Computed values

[r²SCAN+rVV10] pristine (100) surface of TiN, reaction MoOCl4 → MoOCl3* + Cl* at a full inhibitor layer of butanethiol (bound by BuSH → C4H9S* + ½ H2; 5.6 per nm²), less one molecule per cell,, surface cell area 1.78 nm² (remark: not checked against measurements; other bonds change too; the inhibitors move aside, over an unknown barrier; the reference layer relaxed to a lower form): energy of the adsorbed products relative to the separated reactants = -2.10 eV
[ωB97M-V/SMD//B3LYP-D4] aqueous Si(OH)F2-OSiH3 + F⁻ reaction (Si–O cleavage, SiO2 cluster model), 6 additional explicit H₂O, etchant at 1 mol L⁻¹, associative reaction path (remark: this method missed its lab check): relative Gibbs energy of transition state 5 (Si–O scission, 25 °C, separated reactants = 0) = 19.4 kJ mol⁻¹, product-complex free energy at 25 °C, referenced to the free reactants = -15.1 kJ mol⁻¹
[PBE0-D3(BJ)//ωB97X-D3(BJ)] gas-phase dissociative ionization e⁻ + BMe3(NH3) → BMe2(NH3) + CH3⁺ + 2 e⁻ (remark: not checked against measurements): thermochemical threshold at 0 K = 13.96 eV
[HSE06] an N dangling bond (backed by two Si) near the interface of Si3N4 on the polar faces of Al0.25Ga0.75N, 3.3 Å into the amorphous Si3N4 from interface 2, the N face, (000-1), of Al0.25Ga0.75N against Si3N4, total charge +1, reaction: N-H + H on an anion → bare N + H2 (remark: one path at one site in one model; the bonds that change differ from those named; an end point may not be fully relaxed; more than one step, with one saddle converged; a lower spin state wasn't relaxed; not checked against measurements): Ea (forward) = 4.35 eV
[PBE0-D4//rev-vdW-DF2] solid Rh(acac)(C2H4)2, molecular solid, space group: Pnma, formula units per primitive cell: 4 (remark: the same calculation in rev-vdW-DF2 missed its lab check on differences between like compounds; melting and decomposition are ignored; this method overstates metal-organics' vapor pressures, on average over tenfold): log₁₀(P_sat/Pa) at 25 °C = 0.0, log₁₀(P_sat/Pa) at 50 °C = 1.2, log₁₀(P_sat/Pa) at 100 °C = 3.2, log₁₀(P_sat/Pa) at 150 °C = 4.7, solid–vapour equilibrium temperature at 1 Torr = 344 K
[PBE0-D3(BJ)/SMD//B3LYP-D4] the aqueous cleavage of the Ge-Si bond of Ge(OH)2F-SiH3 (a cluster model of SiGe) by OH⁻, 3 further explicit waters, etchant at 1 mol/L, associative path (remark: this method missed its lab check): Gibbs free energy of the reactant complex relative to the separated reactants at 25 °C = -2.6 kJ mol⁻¹, free energy of TS1 (Ge–O formation with H transfer) relative to the isolated reactants at 25 °C = 17.2 kJ mol⁻¹, relative Gibbs energy of the intermediate adduct (25 °C, separated reactants taken as zero) = -19.8 kJ mol⁻¹, ΔG(separated reactants → TS2) for Ge–Si bond cleavage with transfer of hydrogen at 25 °C = 88.8 kJ mol⁻¹, product-complex free energy at 25 °C, referenced to the free reactants = -38.1 kJ mol⁻¹
[r²SCAN ΔSCF on r²SCAN+rVV10 geometries] bare CoSi2(111), ending in a Si-Co-Si trilayer, surface Si atom (bonded to 3 Co and Si, and to N of the adsorbate; 0.1 Å above the adsorbate-free surface's top heavy atom) beside intact adsorbed HfCp(NMe2)3, coverage 0.91 per nm² (remark: its lab check passed, but had no case like this): Si 2p3/2 core-level binding energy relative to EF (calibrated against one experimental peak) = 99.38 eV, Si 2p3/2 core-level shift with respect to the substrate line = -0.01 eV, initial-state contribution to the Si 2p3/2 core-level shift relative to the substrate peak = -0.03 eV, final-state component of the Si 2p3/2 CLS (referenced to the substrate line) = 0.02 eV
[HSE06] amorphous gallium zinc oxide (1:5 Ga:Zn) with one O replaced by F, at an O position whose bonds to Zn were 1.90, 1.95, 1.99 and 2.06 Å long before the defect was created (remark: a learned potential made the glass; not checked against measurements; one site in one model): V_O filling energy per ½F2 (charge 0 vacant, +1 occupied, εF at the CBM, negative if energy is released) = -3.94 eV, V_O filling energy per ½F2 (charge +2 vacant, +1 occupied, εF at the CBM, negative if energy is released) = -4.56 eV